[DD-r2SCAN] 4H-SiC (P63mc), B on Si's site next to a vacancy of C, in its lowest form at each charge (remark: not checked against measurements): (-1/0) level relative to the valence band maximum = 2.88 eV, shift per unit pressure of the (0/-1) defect level measured from the valence band edge, ET − EV = 0 meV/GPa, pressure coefficient of EC − ε(0/-1) = 3 meV/GPa
[DD-RSH-CAM] ferroelectric orthorhombic ZrO2, Pd substitutional on Zr (remark: less sure for a partly filled d or f shell): (0/+1) level relative to the valence band maximum = 1.74 eV, (0/+1) level's depth below the conduction band minimum = 4.73 eV, (-1/0) level relative to the valence band maximum = 2.40 eV, (-1/0) level's depth below the conduction band minimum = 4.07 eV, (-2/-1) level relative to the valence band maximum = 2.81 eV, (-2/-1) level's depth below the conduction band minimum = 3.66 eV
[dielectric-dependent range-separated hybrid r2SCAN] Nb on Mo's site beside a vacancy of Te in free-standing monolayer 2H-MoTe2 (remark: the defect holds the carrier little better than the perfect sheet does; such values missed their lab check): (-2/-1) level relative to the valence band maximum = 2.03 eV, (-2/-1) level's depth below the conduction band minimum = -0.12 eV, absolute (-1/-2) transition level (vacuum level = 0) = -3.37 eV
[rev-vdW-DF2] free-standing 2H-WSe2 monolayer with an adsorbed Hf atom (remark: such values missed their lab check): (+1/+2) level relative to the valence band maximum = -0.64 eV, (+1/+2) level's depth below the conduction band minimum = 2.24 eV, absolute (+2/+1) transition level (vacuum level = 0) = -5.96 eV
[dielectric-dependent range-separated hybrid r2SCAN] In adsorbed on free-standing monolayer 1T-HfS2 (remark: a shallow level, mostly set by the cell's size; depends on the cell's size; such values missed their lab check): (0/+1) level relative to the valence band maximum = 2.36 eV, (0/+1) level's depth below the conduction band minimum = 0.70 eV, absolute (+1/0) transition level (vacuum level = 0) = -5.14 eV
[DD-RSH-CAM] h-BN (P6_3/mmc), Ti substitutional on B (remark: less sure for a partly filled d or f shell; this method missed its lab check): (0/+1) level relative to the valence band maximum = 3.58 eV, (0/+1) level's depth below the conduction band minimum = 3.15 eV, (-1/0) level relative to the valence band maximum = 5.41 eV, (-1/0) level's depth below the conduction band minimum = 1.32 eV
[HSE06] 2H-MoS2 (P63/mmc), interstitial As (remark: a lower state may be missing; this method missed its lab check): (+1/+2) level relative to the valence band maximum = 0.43 eV, (+1/+2) level's depth below the conduction band minimum = 1.02 eV, (-1/+1) level relative to the valence band maximum = 0.52 eV, (-1/+1) level's depth below the conduction band minimum = 0.92 eV
[DD-RSH-CAM] triclinic ordered Hf0.5Zr0.5O2 (P-1), Ta substitutional on Hf, ordered phase of the alloy (remark: spin-orbit coupling matters here, and is left out; less sure for a partly filled d or f shell; a charge may not be stable; the carriers may be the host's own; this method missed its lab check): (-2/-1) level relative to the valence band maximum = 6.36 eV, (-2/-1) level's depth below the conduction band minimum = 0.16 eV
[r2SCAN+rVV10 with spin–orbit coupling] Cl_O point defect in suspended monolayer SnO (remark: the same atoms are lower as another defect; such values missed their lab check): (0/+1) level relative to the valence band maximum = 1.78 eV, (0/+1) level's depth below the conduction band minimum = 1.62 eV, absolute (+1/0) transition level (vacuum level = 0) = -4.08 eV, (-1/0) level relative to the valence band maximum = 2.47 eV, (-1/0) level's depth below the conduction band minimum = 0.93 eV, absolute (0/-1) transition level (vacuum level = 0) = -3.39 eV
[G0W0@r2SCAN + r2SCAN relaxation energies] cubic diamond (C), F interstitial (remark: a lower state may be missing; not converged with the cell's size; the host's gap may be too narrow; not checked against measurements): (-1/0) level relative to the valence band maximum = 5.37 eV
[rev-vdW-DF2] intralayer Te interstitial in free-standing monolayer GaTe (remark: the same atoms are lower as another defect; such values missed their lab check): (0/+1) level relative to the valence band maximum = -0.20 eV, (0/+1) level's depth below the conduction band minimum = 1.65 eV, absolute (+1/0) transition level (vacuum level = 0) = -5.69 eV, (-2/0) level relative to the valence band maximum = 1.81 eV, (-2/0) level's depth below the conduction band minimum = -0.36 eV, absolute (0/-2) transition level (vacuum level = 0) = -3.69 eV
[rev-vdW-DF2] vacancy on the Se site of free-standing puckered single-layer GeSe (remark: such values missed their lab check): (0/+1) level relative to the valence band maximum = -0.05 eV, (0/+1) level's depth below the conduction band minimum = 1.24 eV, absolute (+1/0) transition level (vacuum level = 0) = -4.76 eV, (-1/0) level relative to the valence band maximum = 0.65 eV, (-1/0) level's depth below the conduction band minimum = 0.54 eV, absolute (0/-1) transition level (vacuum level = 0) = -4.06 eV